When the (11-20) surface of CrN (P63/mmc) (6.6 Å film) is calculated with DFT-LDA (remark: doubtful: it includes the strain energy of another functional's geometry), the surface energy γ is 3.33 J/m².
When a neutral Se-site vacancy (site 3 of 3) in ordered ZnS0.2Se0.6Te0.2 (#1) (30-atom host supercell) is calculated with HSE06 hybrid DFT, the calculated maximum bandgap in the neighbourhood of the Fermi energy is 2.549 eV and the calculated HOMO-LUMO gap is 2.549 eV.
When a neutral Cu-on-Si antisite in BaCuSi (#198) (24-atom host supercell) is calculated with HSE06 hybrid DFT, the density of electronic states g(E) within roughly 0.4 eV on either side of the Fermi level is 0.390 states/eV per atom.
When Se substituting for Te in BiLaTe (#129) (1/8 substitution) is calculated with r2SCAN meta-GGA, the energy of substitution is -0.54 eV.
When the o-FeLuO3(100) surface (5.5 Å thin film) is calculated with DFT (PBEsol) (remark: doubtful: the reference from which the result counts may be unsound), the surface energy γ is 1.19 J/m².
We ran r2SCAN meta-GGA on AgAu2Ca3PSb2 (#38) and found that its volume is 23.1 Å3/atom.
We ran DFT (PBEsol) on Y4AsSe3 (Cmmm) and found that its density of electronic states g(E) within roughly 0.4 eV on either side of the Fermi level is 0.405 states/eV per atom.
When a neutral Ag-site vacancy (site 2 of 5) in Ag5CuSn2 (#42) (32-atom supercell, referenced to the pure elements) is calculated with r2SCAN meta-GGA, the E_f is 0.39 eV.